Computed values

1. orthorhombic Sn2RuCa (Cmcm): r²SCAN magnitude of C_Q(Ru) 21.6 MHz, highest ν_NQR(Ru) 6.37 MHz, V_zz(Sn) 16.6 ×10²¹ V/m², asymmetry parameter of the electric field gradient at Sn 0.17
2. tetragonal Ru2CoV3 (P4/mmm): r²SCAN magnitude of C_Q(Ru) 8.38 MHz, highest ν_NQR(Ru) 2.51 MHz
3. tetragonal Ga2ZnNiBa (P4/mmm): r²SCAN magnitude of C_Q(Ni) 3.23 MHz, highest ν_NQR(Ni) 1.62 MHz, V_zz(Zn) -10.4 ×10²¹ V/m², asymmetry parameter of the electric field gradient at Zn 0.00, magnitude of C_Q(Zn) 30.7 MHz, highest ν_NQR(Zn) 9.21 MHz
4. hexagonal Ni3BaS3 (P63/m): r²SCAN magnitude of C_Q(Ni) 18.6 MHz, highest ν_NQR(Ni) 9.55 MHz, V_zz(S) -6.69 ×10²¹ V/m², asymmetry parameter of the electric field gradient at S 0.16, magnitude of C_Q(S) 11.2 MHz, highest ν_NQR(S) 5.64 MHz
5. hexagonal Ba5As3H (P63/mcm): r²SCAN+rVV10 magnitude of C_Q(H) 0.0024 MHz, highest ν_NQR(H) 0.0018 MHz
6. rhombohedral Rb3B12H12I (R-3m): r²SCAN magnitude of C_Q(I) 47.3 MHz, highest ν_NQR(I) 14.2 MHz
7. monoclinic C11H18INO6 (P21): r²SCAN+rVV10 magnitude of C_Q(I) 1745 MHz, highest ν_NQR(I) 523 MHz
8. SrCu2SiP (I4mm): r²SCAN magnitude of C_Q(Cu) 3.24 MHz, highest ν_NQR(Cu) 1.66 MHz, V_zz(Si) 3.46 ×10²¹ V/m², asymmetry parameter of the electric field gradient at Si 0.00, V_zz(P) 4.56 ×10²¹ V/m², asymmetry parameter of the electric field gradient at P 0.00
9. hexagonal Zn6La2Ba (P6/mmm): r²SCAN magnitude of C_Q(La) 3.74 MHz, highest ν_NQR(La) 0.802 MHz, V_zz(Zn) 8.25 ×10²¹ V/m², asymmetry parameter of the electric field gradient at Zn 0.31, magnitude of C_Q(Zn) 24.3 MHz, highest ν_NQR(Zn) 7.16 MHz
10. monoclinic Bi2Sr6AsN (P21/c): r²SCAN+rVV10 magnitude of C_Q(As) 13.7 MHz, highest ν_NQR(As) 7.72 MHz, V_zz(N) -0.43 ×10²¹ V/m², asymmetry parameter of the electric field gradient at N 0.81, magnitude of C_Q(N) 0.212 MHz, highest ν_NQR(N) 0.202 MHz
11. tetragonal MnNa4Cl6F (I-4m2): r²SCAN+U+rVV10 magnitude of C_Q(Mn) 48.5 MHz, highest ν_NQR(Mn) 14.5 MHz, V_zz(F) 0.38 ×10²¹ V/m², asymmetry parameter of the electric field gradient at F 0.00
12. delafossite CuLaO2: r²SCAN magnitude of C_Q(Cu) 50.7 MHz, highest ν_NQR(Cu) 25.4 MHz, V_zz(O) 5.20 ×10²¹ V/m², asymmetry parameter of the electric field gradient at O 0.00, magnitude of C_Q(O) 3.22 MHz, highest ν_NQR(O) 0.965 MHz